B₈As₄Bi₃Sb in I-4m2, No. 119 by PET-OMat-S (machine-learned potential) → GH 80.57 GPa, VRH Young's modulus 190.9 GPa, maximum zone-centre vibrational frequency of the computational cell 665.3 1/cm, B₂AsSb–B₂AsBi mixing energy (P-4m2 endmembers as reference) 2.382 meV atom⁻¹, isotropic Poisson ratio (VRH) 0.185, longitudinal sound velocity vl (polycrystalline) 5.484 km s⁻¹
marcasite-type nickel diantimonide(010) surface, d_slab = 12.5 Å by r2SCAN+rVV10 → work function φ 4.71 eV
rock-salt caesium iodide(001) surface, d_slab = 7.6 Å by PBEsol → VBM depth below vacuum 5.48 eV; vs measured: CsI (Pm-3m): ionisation energy = 6.45 eV (photoelectric threshold)
ScTiN2 in Pmmn, (010) surface, 6.6 Å film by LDA → work function φ 3.06 eV